Calculated properties

a 2-atom Al cluster on Cu(100), lowest flat-lying form | r²SCAN+rVV10 | shortest intracluster Al–Al distance 2.65 angstrom | minimum distance to surface Cu atoms 2.40 angstrom | net Bader charge of the cluster 1.86 e | cluster net spin magnetic moment from Hirshfeld analysis 0.0 Bohr magnetons | cluster–support adhesion energy, E$_{adh}$ (gas-phase cluster fixed in the adsorbed geometry as reference, positive for binding) 6.09 eV
a 5-atom Al cluster on monolayer WSe2, lowest heaped or upright form | r²SCAN+rVV10 (remark: the program warned about an electronic state) | shortest intracluster Al–Al distance 2.54 angstrom | minimum distance to surface Se atoms 2.61 angstrom | net Bader charge of the cluster 0.77 e | cluster net spin magnetic moment from Hirshfeld analysis 0.5 Bohr magnetons | cluster–support adhesion energy, E$_{adh}$ (gas-phase cluster fixed in the adsorbed geometry as reference, positive for binding) 1.44 eV